amorphous SiO₂ with a methylated surface, used as a model of SiOCH, having 2.8 Si-CH₃ and 1.4 OH per square nanometer, reaction [C2H3O2]* + Ru(acac)3 → acac* + [C2H3O2]Ru(acac)2 (Ru(acac)3 = tris(acetylacetonato)ruthenium) at a full inhibitor layer of acetic acid (bound by AcOH + OH* → C2H3O2* + H2O; 0.7 per nm²), in-plane cell area 1.45 nm², pressure of the gas 10 Pa
functional: transition-state theory on optB88-vdW//r²SCAN+rVV10
remark: not checked against measurements; a higher saddle may lie on the way; an unconfirmed saddle; crowded by its periodic images; one patch of a glass that a learned potential made; the by-product is still bonded; the slab may have a lower form; with estimated vibrations
log10 of the site-normalized net reaction rate in s⁻¹ at 150 °C, with competing channels neglected: -19.9
log10 of the site-normalized net reaction rate in s⁻¹ at 250 °C, with competing channels neglected: -16.5
log10 of the site-normalized net reaction rate in s⁻¹ at 350 °C, with competing channels neglected: -14.7

a-Si₃N₄ surface bearing 4.3 NH₂ groups and 4.3 NH groups per nm², reaction [C11H19O2]* + HfCp(NMe2)3 → NMe2* + [C11H19O2]Hf(C5H5)(NMe2)2 (HfCp(NMe2)3 = (cyclopentadienyl)tris(dimethylamido)hafnium) at a full inhibitor layer of 2,2,6,6-tetramethyl-3,5-heptanedione (enol) (bound by Hthd + NH2* → C11H19O2* + NH3; 1.7 per nm²), less one molecule per cell,, in-plane cell area 1.16 nm², pressure of the gas 10 Pa
functional: transition-state theory on ωB97M-V//r²SCAN+rVV10
remark: not checked against measurements; from a constrained structure, not a true saddle; its edge-sharing tetrahedra may be unusually reactive; one patch of a glass that a learned potential made; the final products' energy is unknown; the reference layer relaxed to a lower form; the slab has a lower form; with estimated vibrations
log10 of the site-normalized net reaction rate in s⁻¹ at 150 °C, with competing channels neglected: -56.1
log10 of the site-normalized net reaction rate in s⁻¹ at 250 °C, with competing channels neglected: -46.3
log10 of the site-normalized net reaction rate in s⁻¹ at 350 °C, with competing channels neglected: -39.7